Cr9CoB6 in I4/m
functional: r²SCAN
shear strain at the peak stress: 16 %
ideal shear strength of the (001) planes along a: 26.0 GPa

Nb3AlC2 in P6_3/mmc
functional: r²SCAN
shear strain at the peak stress: 12 %
ideal shear strength of the (001) planes along a: 14.63 GPa